{"compound": "reaction MoCp2Cl2* → MoCp2Cl* + Cl* on Mo(110) precovered with 3.4 C2H5 per nm²", "system": "1.75 nm² cell", "method": "RPBE//rev-vdW-DF2", "remark": "any barrier to entering the layer is left out", "energy of the transition state relative to the gas-phase reactant [eV]": 0.52}
{"compound": "reaction Ru(EtCp)(dmpd)* → Ru(dmpd)* + (EtCp)* on Ru(10-15) precovered with 5.9 NH per nm²", "system": "1.69 nm² cell, dmpd: 2,4-dimethylpentadienyl", "method": "optB88-vdW//rev-vdW-DF2", "remark": "the same calculation in rev-vdW-DF2 missed its lab check on clean surfaces' barriers; the barrier may be far too high, as the path may not begin at the reactant's lowest pose; the saddle has no imaginary mode on a rigid slab; the layer rearranges into a higher form than its reference, and a lower one may exist; the search may have missed a lower arrangement of the layer", "energy of the transition state relative to the gas-phase reactant [eV]": -1.70}
{"compound": "the reaction Ir(cod)(Cp)* → Ir(Cp)* + cod* on Ir(211) precovered with 7.7 NH per nm²", "system": "1.82 nm² cell, cod: 1,5-cyclooctadiene", "method": "rev-vdW-DF2", "remark": "this method missed its lab check on clean surfaces' barriers; DFT didn't follow the whole path", "energy of the transition state relative to the gas-phase reactant [eV]": 1.39}